Within RPBE, a Si dangling bond (backed by three O) near the interface of SiO2 on the polar faces of 4H-SiC (4.6 Å into the amorphous SiO2 from interface 1, the Si face, (0001), of 4H-SiC against SiO2, total charge 0, reaction: Si• + HF → Si-F + H) (remark: one path at one site in one model; the released atom ends up bonded, not free; an end point may not be fully relaxed; the reactants have a lower arrangement; not checked against measurements) is found to have a ΔE = E<sub>final</sub> − E<sub>initial</sub> of -2.63 eV. Within r2SCAN, a dangling bond on an As atom bonded to two Ga and one Al, close to the interface of As-terminated GaAs(001) with Al<sub>2</sub>O<sub>3</sub> (1.0 Å into the GaAs from interface 2, the lower As-terminated (001) face of GaAs against Al2O3, total charge 0, reaction: As• + H2O → As-OH + H) (remark: one path at one site in one model; the released atom ends up bonded, not free; an end point may not be fully relaxed; the path dips below its start; the reactants have a lower arrangement; the products have a lower arrangement; not checked against measurements) is found to have a ΔE = E<sub>final</sub> − E<sub>initial</sub> of 1.04 eV. Within HSE06, regular In–O bond near the interface between amorphous InGaZn<sub>4</sub>O<sub>7</sub> and amorphous Al<sub>2</sub>O<sub>3</sub> on top of it (2.0 Å into the amorphous InGaZn4O7 from interface 2, total charge 0, reaction: among the atoms of In-O + HF, a step that breaks In-O, Zn-F, Zn-O, Zn-O, O-H and Al-O and forms In-F, Zn-O, Zn-O, Zn-F, O-Al, Al-O and O-H) (remark: one path at one site in one model; not checked against measurements) is found to have a ΔE = E<sub>final</sub> − E<sub>initial</sub> of -0.67 eV. Within HSE06, a Si dangling-bond defect (nearest neighbors: two O, one Si) near the Si<sub>0.75</sub>Ge<sub>0.25</sub>(110)/SiO<sub>2</sub> interface with the Si<sub>0.75</sub>Ge<sub>0.25</sub> epitaxially strained to Si (1.4 Å into the amorphous SiO2 from interface 1, total charge 0, reaction: Si-H → H in one of that atom's back bonds) (remark: one path at one site in one model; the bonds that change differ from those named; this method missed its lab check) is found to have a ΔE = E<sub>final</sub> − E<sub>initial</sub> of 1.75 eV. Si dangling bond back-bonded to two N and one O near the Si<sub>4</sub>O<sub>5</sub>N<sub>2</sub>/Si(001) interface (4.1 Å into the amorphous Si4O5N2 from interface 1, total charge 0, reaction: Si-H + HF → Si-F + H2) was studied in HSE06 (remark: one path at one site in one model; an end point may not be fully relaxed; the path dips below its end; the products have a lower arrangement; not checked against measurements), where its ΔE = E<sub>final</sub> − E<sub>initial</sub> equals -0.73 eV. Within HSE06+D3(BJ), a vacant O site near the amorphous HfO<sub>2</sub>/monolayer WSe<sub>2</sub> interface (2.0 Å into the amorphous HfO2 from interface 1, total charge 0, reaction: the O vacancy + H2 → 2 H on its cations) (remark: one path at one site in one model; the start was held apart, and is no minimum; the H2 is bound to the site; not checked against measurements) is found to have a ΔE = E<sub>final</sub> − E<sub>initial</sub> of -1.81 eV. Within HSE06, an As dangling-bond centre with one As, one Ga and one In neighbour near the interface of Al<sub>2</sub>O<sub>3</sub> and As-terminated In<sub>0.5</sub>Ga<sub>0.5</sub>As(001) (1.3 Å into the In0.5Ga0.5As from interface 1, the upper As-terminated (001) face of In0.5Ga0.5As against Al2O3, total charge 0, reaction: As• + H2O → As-OH + H) (remark: one path at one site in one model; the released atom ends up bonded, not free; an end point may not be fully relaxed; may include a change elsewhere in the stack; the path dips below its start; not checked against measurements) is found to have a ΔE = E<sub>final</sub> − E<sub>initial</sub> of 1.24 eV. Within r2SCAN, V_O near the a-SiO<sub>2</sub>/a-InGaZnO<sub>4</sub> interface (0.7 Å into the amorphous InGaZnO4 from interface 2, total charge +1, reaction: H in the O vacancy → the vacancy + H on a nearby anion) (remark: one path at one site in one model; the reactants have a lower arrangement; the products have a lower arrangement; not checked against measurements) is found to have a ΔE = E<sub>final</sub> − E<sub>initial</sub> of 0.34 eV. V_O near the a-ZrO<sub>2</sub>/a-Al<sub>2</sub>O<sub>3</sub> interface (1.8 Å into the amorphous ZrO2 from interface 1, total charge +1, reaction: H in the O vacancy → the vacancy + H on a nearby anion) was studied in HISS (remark: one path at one site in one model; an end point may not be fully relaxed; the path dips below its start; the products have a lower arrangement; not checked against measurements), where its ΔE = E<sub>final</sub> − E<sub>initial</sub> equals 3.14 eV. Within RPBE, a Ge DB backed by three Ge atoms near the Ge(001)/SiO<sub>2</sub> interface (1.1 Å into the Ge from interface 2, total charge 0, reaction: Ge• + H2 → Ge-H + H) (remark: one path at one site in one model; the end was held apart, and is no minimum; not checked against measurements) is found to have a ΔE = E<sub>final</sub> − E<sub>initial</sub> of 1.81 eV. Within HISS, an O vacancy near the interface of amorphous HfO2 on amorphous InGaZn4O7 (0.9 Å into the amorphous InGaZn4O7 from interface 2, total charge +2, reaction: H in the O vacancy + H on a nearby anion → the vacancy + H2) (remark: one path at one site in one model; the H2 is bound to the site; an end point may not be fully relaxed; the end is hardly a minimum; the path dips below its start; not checked against measurements) is found to have a ΔE = E<sub>final</sub> − E<sub>initial</sub> of 2.26 eV. a N3≡Ga• dangling bond near the SiO<sub>2</sub>/GaN polar-face interfaces (0.7 Å into the GaN from interface 1, the Ga face, (0001), of GaN against SiO2, total charge 0, reaction: among the atoms of Ga• + HF, a step that breaks N-Ga, Ga-F and O-H and forms Ga-H, Ga-F and Ga-O) was studied in r2SCAN+rVV10 (remark: one path at one site in one model; not checked against measurements), where its ΔE = E<sub>final</sub> − E<sub>initial</sub> equals 1.19 eV.